Simulation summary

We ran DFT (r2SCAN) on Tm2Pd2In (P4/mbm) (remark: 4f moments left out) and found that its magnetic moment per atom is 0.00 μB per atom.

We ran r²SCAN+U on RhFeZnO4 (Imma) and found that its max. atomic moment is 4.00 μB, its saturation magnetization is 0.00 T and its ferromagnetic stabilization energy relative to the lowest competing magnetic order is -7 meV per magnetic atom.

When W2Fe2O9 (I4/m) is calculated with r²SCAN+U, the average volume per atom is 22.1 Å³/atom.

We ran DFT (r2SCAN) on ZnCu2O3 (F222) and found that its calculated density is 5.99 g/cm³, its formation energy ΔEcp relative to the most competing phases is 39 meV atom⁻¹ and its atomisation energy per atom is 3.98 eV per atom.

When smithsonite (zinc carbonate) is calculated with DFT (PBE), the theoretical smallest direct band-gap energy Eg,dir is 4.54 eV.

We ran r²SCAN+rVV10 on RbClF4 (I4/mcm) and found that its calculated density is 3.02 g/cm³, its formation energy ΔEcp relative to the most competing phases is 13 meV atom⁻¹ and its atomisation energy per atom is 2.54 eV per atom.

We ran r²SCAN+rVV10 on PtLi2S3 (P-31m) and found that its magnetic moment per atom is 0.00 μB per atom.

We ran r²SCAN+rVV10 on NbAu3Te4 (P-3m1) and found that its average volume per atom is 25.3 Å³/atom.

When cubic double perovskite cesium sodium lanthanum bromide is calculated with hybrid DFT (HSE06), the formation energy per atom is -2.04 eV per atom.

We ran DFT (r2SCAN) on Cu2Mg (P6/mmm) and found that its calculated density is 5.96 g/cm³, its atomisation energy per atom is 3.16 eV per atom and its density of states at the Fermi energy is 0.346 per eV per atom. When Cu2Mg (Fd-3m) is measured, the density is 5.76 g/cm³ (single crystal, 298 K).

We ran PET-MAD, harmonic (on a structure that the potential relaxed and DFT didn't) on Ca3N2 (F-43m) and found that its frequency of the softest zone-centre optic mode with a machine-learning interatomic potential (negative when imaginary) is 96 cm^-1, its ω_max(Γ) (MLIP, no LO-TO splitting) is 559 cm^-1, its lowest phonon frequency at cell-doubling wavevectors from a machine-learning potential (negative if imaginary) is 58 cm^-1, its most negative phonon frequency (MLIP, 0 if no imaginary modes) is 0 cm^-1, its upper limit of the phonon spectrum predicted by an ML potential is 586 cm^-1 and its average phonon frequency from a machine-learning interatomic potential is 261 cm^-1.

We ran DFT (r2SCAN) on GaPt2Y (Cmcm) and found that its formation energy per atom is -1.13 eV per atom.